| compound | case | theory | remark | log10 of the forward rate constant in s⁻¹ (200 °C, per site at unit coverages) | log10 of the forward rate constant in s⁻¹ (300 °C, per site at unit coverages) | log10 of the forward rate constant in s⁻¹ (400 °C, per site at unit coverages) | log10 of the backward rate constant in s⁻¹ (300 °C, per site at unit coverages) |
|---|---|---|---|---|---|---|---|
| reaction Ru(Me-amd)2(CO)2* + O* → Ru(Me-amd)2(CO)* + CO2* on Ru(0001) | Me-amd: N,N'-dimethylacetamidinate | harmonic transition-state theory on r2SCAN+rVV10//rev-vdW-DF2 | the same calculation in rev-vdW-DF2 missed its lab check on barriers; the saddle is only one stage's, and another may be higher; a lower path, on which other bonds change too, may exist; the barrier may be far too high, as the path may not begin at the reactant's lowest pose; DFT didn't follow the whole path | -12.3 | -7.8 | -4.6 | 3.3 |